Simulation summary

DFT-r2SCAN predicts that rhombohedral Co3AsO8 [R-3m] has a volume of 10.3 Å³/atom.
PET-MAD-S 1.6+D3(BJ) (machine-learned potential) predicts that monoclinic C8H4Cl2N2 [C2/c] (at 8 gigapascals) (remark: without LO-TO splitting) has a top optical phonon of 3279 cm-1.
RPA@r²SCAN gives monoclinic LiNCO [Pm] (remark: doubtful: it includes the strain energy of another functional's geometry) an energy of formation of -0.24 eV/atom.
DFT (LDA) predicts that triclinic C28H30O2S2 [P-1] (at 4 gigapascals) has a mean electron mass of 1.11 m_e.
PET-OMat-S (machine-learned potential) gives tetragonal Zn4LaBa3 [P4/mmm] a lowest optical phonon at the zone centre (negative if imaginary) of 34.55 cm⁻¹.
DFT-r2SCAN predicts that orthorhombic InIr2B [Cmcm] (remark: doubtful: the average over energy may be far from the value at the Fermi level itself, and can even change the other way) has a density of states within about 0.2 eV of the Fermi level of 0.291 states/eV per atom.
DFT-r2SCAN gives hexagonal Zn3Ga2RuLu3 [P-62m] a density of states within about 0.2 eV of the Fermi level of 0.807 states/eV per atom, a shear modulus (Hill average) of 38.62 GPa, a Young's modulus (Hill average) of 101.5 GPa, an elastic constant C11 of 134.3 GPa, an elastic constant C12 of 58.62 GPa and an elastic constant C13 of 79.95 GPa.
SevenNet-0 (machine-learned potential) predicts that orthorhombic AgCu3V6 [Amm2] ((100)-plane biaxial strain: +2%, cell clamped out of plane) (remark: doubtful: it relaxed to a cell whose proportions differ from the given one's by over 8%) has an energy relative to the unstrained cell of 11.75 meV/atom and a mean in-plane stress, positive in tension of 6.287 GPa.